Simulation summary

1. cubic LaFeO3, pressurized to 6 GPa: GGA-PBE electronic DOS in a window of about ±0.2 eV centered on the Fermi energy 0.501 states/eV per atom, electron spin polarization in an energy window around E_F -65.18 %